DFT results

## Pd5InGe (space group P4/mmm)
r2SCAN results
formation energy from the elements: -0.52 eV atom⁻¹